1. Co8Fe3Ru3Ni2 in Fmm2: DFT-PBEsol ΔHf 0.10 eV/atom
2. M-fergusonite samarium niobate, (010) surface plane, 5.5 Å film: MVS ionization energy 7.19 eV
3. RaAs2O6 in P-31m: DFT-HSE06 a-axis lattice constant 4.896 Å, lattice parameter c 6.031 Å, mass density 6.258 g/cm³, average nearest-neighbor distance ⟨dNN⟩ 1.936 Å, smallest interatomic separation 1.835 Å
4. ordered CaGa0.5Al0.5 in Cmcm, Al-site In, 1 in 8: rev-vdW-DF2 average DOS within approximately ±0.4 eV of the Fermi level 0.614 states/eV per atom
5. Zr8Al2C3N3 in P-3m1, C-site B (site 1 of 2), 1 in 9: DFT-r2SCAN a-axis lattice constant 3.306 Å, lattice parameter c 25.07 Å, doped-site bond distance d_avg, averaged over the 6 nearest neighbours 2.360 Å, relative change in volume per atom 0.591 %
6. IrGe4 in P3121, Ge-site Cd (site 2 of 3), 1 in 24: rev-vdW-DF2 (remark: doubtful: it includes the strain energy of another functional's geometry) substitutional energy 0.84 eV
7. rock-salt CdS in Fm-3m, Sr substituting for Cd, 1 in 16: OFR2 (remark: doubtful: it includes the strain energy of another functional's geometry) substitutional energy -3.08 eV
8. BaAl2Se4 in Cccm: AM05 (remark: doubtful: it includes the strain energy of another functional's geometry) ΔHf -1.35 eV/atom
9. Sc4Pt2Zn in R-3m, Sc-site Zr (11-fold site), 1 in 16: PET-OMAD-S (machine-learned potential) substitutional energy 0.54 eV
10. CaAu5GaGe in Imm2: r²SCAN+SOC average DOS within approximately ±0.4 eV of the Fermi level 0.345 states/eV per atom
11. Ge2Bi2Se5, Se-site Br (next to 3 Bi) in a sheet, 5% Br: DFT-HSE06 (remark: doubtful: the cells may differ in a second way, such as a distortion that only some of them made, so their differences needn't come from the stated change) calculated widest DOS gap near the Fermi level EF 1.009 eV
12. alpha-gadolinium sesquisulfide, (001) surface plane, 7.5 Å film: DFT-r2SCAN highest spin magnetic moment among all atomic sites 6.780 Bohr magnetons
13. MgCo2B2 in I4/mmm: PBEsol+DMFT maximum long-time d-shell magnetic moment in the paramagnetic phase 0.028 Bohr magnetons, largest unscreened (instantaneous) d-shell local moment 1.375 Bohr magnetons, quasiparticle mass enhancement 1.238
14. ordered In0.5Ga0.5As in P-4m2, (100) surface plane, 6.2 Å film: PET-MAD-S 1.6 (machine-learned potential) surface energy per unit area 0.66 J/m²
15. YbPt2B in P6222, (11-20) surface plane, 3.6 Å film: DFT-HSE06 (remark: doubtful: it includes the strain energy of another functional's geometry) surface energy per unit area 1.38 J/m²
16. CN, (010) thin film, about 11 Å thick: DFT-PBEsol work function φ 4.17 eV